## trigonal V2MoSe4S2 (P3m1, No. 156)
r2SCAN + SOC results
MAE density: -0.82 MJ/m³
magnetic anisotropy energy (MAE): -0.47 meV per magnetic atom

## cubic rubidium magnesium fluoride
DFT (r2SCAN) results
conduction-band effective mass: 0.48 m₀

## monoclinic NiH6I2 (C2/m, No. 12)
r2SCAN+rVV10 results
electron effective mass along c: 0.44 m₀
electron mass parallel to the a-axis: 23 m₀

## orthorhombic La3RuGa (Pnma, No. 62)
DFT (r2SCAN) results
⟨V_Bader⟩(La): 26.4 Å3
⟨V_Bader⟩(Ru): 29.7 Å3
⟨V_Bader⟩(Ga): 32.7 Å3

## tetragonal CrNi6Al (P4/mmm, No. 123)
DFT (r2SCAN) results
ratio of absorption cross-section to particle volume for a small sphere suspended in water at wavelengths of 400 to 700 nm: 12 μm²/μm³
ratio of absorption cross-section to particle volume for a small sphere suspended in water at wavelengths of 700 to 1350 nm: 2.8 μm²/μm³

## orthorhombic FrRb2PtO4 (Immm, No. 71)
DFT (r2SCAN) results
volume: 22 A^3/atom

## Ti2TeS2 (P21/m)
DFT (r2SCAN) results
elastic stiffness C11: 73.3 GPa
elastic stiffness C12: 23.0 GPa
elastic stiffness C13: 25.9 GPa
elastic stiffness C22: 118 GPa
elastic stiffness C23: 34.1 GPa
elastic stiffness C33: 96.7 GPa

## tetragonal Sr2AuIn7 (P4mm, No. 99)
DFT (r2SCAN) results
Sr-4d N(EF) per eV per Sr atom: 0.21
Au-5d N(EF) per eV per Au atom: 0.052
In-5s N(EF) per eV per In atom: 0.044
In-5p N(EF) per eV per In atom: 0.22

## tetragonal CaIrPtGe2 (P4/nmm, No. 129)
DFT (r2SCAN) results
electronic density of states at the Fermi level N(EF): 0.36 per eV per atom

## orthorhombic YZrFe10 (Pmmm, No. 47)
DFT (r2SCAN) results
nearest-neighbour spacing d(Fe–Fe): 2.43 Å
nearest-neighbour bond length d(Zr–Fe): 2.83 Å
nearest-neighbour bond length d(Y–Fe): 2.93 Å

## monoclinic KCu3O2(AsO4)2 (C2/m, No. 12)
DFT (r2SCAN) results
number of 3p electrons per potassium atom in filled states: 6.0
VBM-referenced center of mass of the occupied K 3p partial DOS: -11.65 eV
number of 3d electrons per copper atom in filled states: 9.1
VBM-referenced center of mass of the occupied Cu 3d partial DOS: -2.90 eV
number of 4s electrons per arsenic atom in filled states: 0.5
VBM-referenced center of mass of the occupied As 4s partial DOS: -9.17 eV

## orthorhombic CdBeTe2 (Pna21, No. 33)
r2SCAN+rVV10 results
incompressibility: 51 GPa